Within MACE-MPA-0 (machine-learned potential), Ti8PbSi3N4 in R-3m (remark: doubtful: the cell and its end members may not have kept one structure) is found to have an energy of mixing from Ti2PbN and Ti2SiN in the R-3m structure of 26.39 meV/atom.
Cu3ScY2 in No. 123 was studied in hybrid DFT (HSE06), where its density of states within about 0.2 eV of the Fermi level equals 0.486 states/eV per atom.
Within rev-vdW-DF2, AsBaPd in No. 187 is found to have a theoretical band gap of 0.0 eV.
The (100) surface of Ba2HgSbBi in Cmc21 (4.9 Å film) was studied in SG4, where its ionization energy equals 2.6 eV.